DFT results

Crystal  System  Method  a-axis lattice thermal conductivity of a single 100 nm grain [W/m·K]  Lattice thermal conductivity along the b axis within a single 100 nm grain [W/m·K]  c-axis lattice thermal conductivity of a single 100 nm grain [W/m·K]
gamma-GeSe  at 300 K  r2SCAN+rVV10  5.5  5.5  0.39